First-principles data

(OH + H)/Si(100)-(2×1) (one pair per dimer, all OH on one side of the row), C atom (bonded to 3 H and Al; one of 2 alike) of intact adsorbed AlHMe2, adsorbate coverage of 0.85 per nm² by r²SCAN on r²SCAN+rVV10 geometries => Bader charge of C (ground state) -0.65 e, Bader charge of C (with the core hole, counting its charge) -1.37 e, adsorbate's gain of Bader electrons with the core hole (which overstates the charge transfer) 0.08
gaseous N,N'-diisopropylacetamidine (HiPr-amd), C atom (bonded to 3 H and C; C-C 1.51 Å), molecule in isolation by r²SCAN on r²SCAN+rVV10 geometries => Bader charge of C (ground state) -0.04 e, Bader charge of C (with the core hole, counting its charge) -1.12 e
amorphous InGaZnO4 surface with OH at an areal density of 6.9 nm⁻², C atom (in C6H17N2OZr; bonded to 2 H, N and C; one of 2 alike) of the adsorbed product of the step O-Zr(NEtMe)3* + H2O → O-Zr(NEtMe)2(OH)* + HNEtMe (earlier: Zr(NEtMe)4 binds at O-H and loses NEtMe as HNEtMe), adsorbate coverage of 0.86 per nm² by r²SCAN on r²SCAN+rVV10 geometries (remark: one small patch, and a learned potential made the glass; the surface is metastable, as it has a lower form; the product may have lower forms) => Bader charge of C (ground state) 0.36 e, Bader charge of C (with the core hole, counting its charge) -0.75 e, adsorbate's gain of Bader electrons with the core hole (which overstates the charge transfer) 0.17, range of the initial-state C 1s shifts over the like atoms (highest less lowest) 0.24 eV
hydroxylated α-Al2O3 (0001) facet with bridge-bonded OH at a surface concentration of 15.3/nm², C atom (bonded to 3 H and O; one of 4 alike) of intact adsorbed Hf(OMe)4, adsorbate coverage of 0.73 per nm² by r²SCAN on r²SCAN+rVV10 geometries => Bader charge of C (ground state) 0.54 e, Bader charge of C (with the core hole, counting its charge) -0.55 e, adsorbate's gain of Bader electrons with the core hole (which overstates the charge transfer) 0.09, range of the initial-state C 1s shifts over the like atoms (highest less lowest) 0.36 eV
bare (100) face of TiN, C atom (in C3H7Cl2Si; bonded to 2 H and 2 C) of reacted Si(nPr)Cl3 (split into C3H7Cl2Si (on Ti) and Cl (on Ti)), adsorbate coverage of 0.86 per nm² by r²SCAN on r²SCAN+rVV10 geometries (remark: other products may be lower; the hole is probably overscreened in this small cell; a charge-transfer final state, so the main line may lie higher) => Bader charge of C (with the core hole, counting its charge) -1.05 e, adsorbate's gain of Bader electrons with the core hole (which overstates the charge transfer) 0.45
α-cristobalite SiO2(101) with 4.9 single silanols per nm², C atom (in C10H25HfN2O; bonded to 3 H and N; C-N 1.44 Å) of the adsorbed product of the step O-Hf(NEtMe)3* + tBuOH → O-Hf(NEtMe)2(OtBu)* + HNEtMe (earlier: Hf(NEtMe)4 binds at O-H and loses NEtMe as HNEtMe), coverage 0.61 per nm² by r²SCAN on r²SCAN+rVV10 geometries (remark: the product may have lower forms) => Bader charge of C (ground state) 0.42 e, Bader charge of C (with the core hole, counting its charge) -0.73 e, adsorbate's gain of Bader electrons with the core hole (which overstates the charge transfer) 0.09
bare RuAl(110), C atom (bonded to 2 H, C and S) of intact adsorbed EtSH, coverage 1.00 per nm² by r²SCAN on r²SCAN+rVV10 geometries (remark: at best metastable, as a reacted form is lower) => Bader charge of C (ground state) -0.10 e, Bader charge of C (with the core hole, counting its charge) -1.07 e, adsorbate's gain of Bader electrons with the core hole (which overstates the charge transfer) 0.69
gaseous bis(benzene)molybdenum (Mo(C6H6)2), C atom (bonded to H, 2 C and Mo; one of 12 alike), molecule in isolation by r²SCAN on r²SCAN+rVV10 geometries => Bader charge of C (ground state) -0.17 e, Bader charge of C (with the core hole, counting its charge) -1.26 e
Mo(110)-(2×1)-O (θ = 1/2, 3-fold hollow sites), C atom (in C5HF6O2; bonded to O and 2 C; one of 2 alike) of reacted hexafluoroacetylacetone (enol) (split into C5HF6O2 (on Mo) and H (on O)), adsorbate coverage of 0.89 per nm² by r²SCAN on r²SCAN+rVV10 geometries (remark: other products may be lower) => Bader charge of C (ground state) 0.53 e, Bader charge of C (with the core hole, counting its charge) -0.55 e, adsorbate's gain of Bader electrons with the core hole (which overstates the charge transfer) 0.86
Si0.5Ge0.5(100)-(2×1) with the dangling bond of every dimer atom saturated by one H, C atom (in CO; bonded to O, and to Si and Ge of the surface) of reacted CO (inserted into a surface Ge-Si bond), adsorbate coverage of 0.82 per nm² by r²SCAN on r²SCAN+rVV10 geometries (remark: one random arrangement of the alloy; other products may be lower; less sure, as electrons probably drifted into a level that the hole pulls down) => Bader charge of C (with the core hole, counting its charge) -0.40 e, adsorbate's gain of Bader electrons with the core hole (which overstates the charge transfer) 0.89
bare Cu(111), C atom (in C2H5Zn; bonded to 2 H, C and Zn) of reacted ZnEt2 (split into C2H5Zn (on Cu) and C2H5 (on Cu)), coverage 0.67 per nm² by r²SCAN on r²SCAN+rVV10 geometries (remark: other products may be lower) => Bader charge of C (ground state) -0.29 e, Bader charge of C (with the core hole, counting its charge) -1.12 e, adsorbate's gain of Bader electrons with the core hole (which overstates the charge transfer) 0.65
amorphous HfO2 with 6.7 F per nm², C atom (in C2H3O2; bonded to 2 O and C) of reacted acetic acid (split into C2H3O2 (on Hf) and H (on O)), coverage 0.84 per nm² by r²SCAN on r²SCAN+rVV10 geometries (remark: one small patch, and a learned potential made the glass; the surface is metastable, as it has a lower form; other products may be lower; less sure, as electrons probably drifted into a level that the hole pulls down) => Bader charge of C (with the core hole, counting its charge) 0.48 e, adsorbate's gain of Bader electrons with the core hole (which overstates the charge transfer) 0.25